When a 2-atom Ta cluster on a free monolayer of MoS2, with one top S in 16 missing (unreacted with the surface) is calculated with HSE06+D3(BJ)//r2SCAN+rVV10 (remark: the same calculation in r2SCAN+rVV10 missed its lab check; only one of the forms has an atom in the vacancy; rests on an intact structure that is metastable against reacting with the surface; the flat form isn't level), the energy of the heaped or upright form less the flat-lying form is 4.59 eV.
We ran RPBE on a 6-atom Mo cluster on TiN(111), with a full layer of O in the places of the next N (unreacted with the surface) (remark: the same calculation in r2SCAN+rVV10 missed its lab check; an idealized termination) and found that its energy of the heaped or upright form less the flat-lying form is -0.52 eV.